Computed values

Crystal	Case	Functional	Remark	W_sep (weakest cleavage plane) [J/m^2]
L10 TiAl(101) / 7.2 F atoms per nm² / L10 TiAl(101) junction	listed from the bottom up, close-packed rows parallel, the two leads aligned	RPBE	the same calculation in r2SCAN missed its lab check; an idealized interface; the parted faces rebuild	0.93
junction of two fcc Ir(111) electrodes with 3.5 H atoms per nm² between them	listed from the bottom up, close-packed rows parallel, the two leads aligned	GGA-PBEsol	the same calculation in r2SCAN missed its lab check; an idealized interface	4.84